PBEsol ΔSCF on r2SCAN+rVV10 geometries run on amorphous SiO2 bearing 4.1 silicon-bound CH3 groups per square nanometer, O atom (in O2; bonded to O, and to C of the surface) of reacted O3 (split into CH3O (with CH3 from the slab, with no bond to the surface) and O2 (on C and Si)), coverage 0.69 per nm² (remark: its lab check passed, but had no case like this; one small patch, and a learned potential made the glass; other products may be lower; less sure, as electrons probably drifted into a level that the hole pulls down) finished: E_B(O 1s) (adsorbate-free surface E_vac = 0, calibrated to one experimental line) = 538.69 eV, E_B(O 1s) − E_B(substrate O 1s) = 1.39 eV
r2SCAN ΔSCF on r2SCAN+rVV10 geometries run on hydroxylated monoclinic HfO2(-111) surface (2.3 terminal OH/nm², 2.3 bridging OH/nm²), surface O atom (bonded to 2 H and Hf; donating an H bond to O; 0.1 Å above the adsorbate-free surface's top heavy atom) beside intact adsorbed ZrCl4, coverage 0.76 per nm² (remark: its lab check passed, but had no case like this; at best metastable, as a reacted form is lower; a bond of the surface opens) finished: E_B(O 1s) (adsorbate-free surface E_vac = 0, calibrated to one experimental line) = 538.86 eV, E_B(O 1s) − E_B(substrate O 1s) = 3.65 eV, initial-state term of ΔE_B(O 1s) relative to the substrate line = 1.79 eV, O 1s final-state shift vs. the substrate line = 1.86 eV